| Crystal | Case | Method | Remark | Impurity segregation energy with respect to the substitutional position in bulk Cu (negative = attractive) [eV] |
|---|---|---|---|---|
| Pd at the Σ11 (113)[1-10] symmetric tilt grain boundary in fcc Cu | substituting on the most open Cu site, one solute atom per 0.85 nm² | r2SCAN | this method missed its lab check | -0.13 |